Simulation summary

heavily Mo-doped ZnO (P6₃mc) at a doping level of 5.9×10²⁰ cm⁻³ (1.39% of Zn replaced), ordered doping, neutral 3m-symmetry centers, lattice parameters constrained to undoped r2SCAN values, excluding spin-orbit coupling by LAK on r²SCAN geometries (remark: not checked against measurements) -> theoretical mean energy of the majority-spin Mo d level in the gap (above the valence band edge) 0.67 eV, theoretical bottom of the majority-spin Mo d level in the gap (above the valence band edge) 0.66 eV, theoretical top of the majority-spin Mo d level in the gap (above the valence band edge) 0.67 eV, filling of the majority-spin Mo d level in the gap 100 %, share on Mo of the majority-spin Mo d level in the gap 68 %